With optB88-vdW, we obtain for B1 ZrN(001) surface (6.9 Å film) a density of states within about 0.2 eV of the Fermi level of 0.374 states/eV per atom. Calculations on a neutral vacant indium site (Va_In) in In1 N4 Sc3 (space group Cmmm) (32-atom cell, from the pure elements) with GGA-PBEsol yield a formation energy of 4.9 eV. With r²SCAN, we obtain for a neutral aluminum-on-indium antisite (Al_In) (site 4 of 5) in Al1 As2 In5 P4 (space group P3m1) (36-atom cell) a mean outward shift of the defect site's first shell of neighbours of -0.147 Å and a largest shift of a host atom of 0.158 Å. Calculations on Ni1 Si1(100) surface (space group Pmmn) (7.4 Å film) with r²SCAN yield a density of states within about 0.2 eV of the Fermi level of 0.416 states/eV per atom. Calculations on As1 Ba2 C1 Sc1 (space group P-6m2) with GGA-PBE yield a formation energy of -0.1 eV per atom. Calculations on neutral interstitial selenium (Se_i) in 2H-WSe2 (24-atom cell) with PBE+D3(BJ) yield a largest shift of a host atom of 1.700 Å. Calculations on As1 Ga3 Sb2 (space group I-4m2) with GGA-PBEsol yield a lattice constant a of 4.225 Å and a lattice constant c of 17.83 Å. Calculations on Al1 In1 N8 Sc4 Y2 (space group P-1) with GGA-PBE yield a formation energy of -1.4 eV per atom. Calculations on C1 Hf1 W1 (space group P3m1) with DFT-LDA yield a calculated band gap of 0.0 eV. With rev-vdW-DF2, we obtain for Ge1 Sb2 Se1 Te3 (space group R3m) a volume of 30 Å³ per atom. Calculations on O4 Ti1 Zr1 (space group C2/m) with GGA-PBEsol yield a lattice constant a of 10.87 Å, a lattice constant b of 3.886 Å and a lattice constant c of 7.769 Å. With r²SCAN, we obtain for C2 Ca1(001) surface (space group I4/mmm) (12.7 Å film) an electron affinity of 4.3 eV.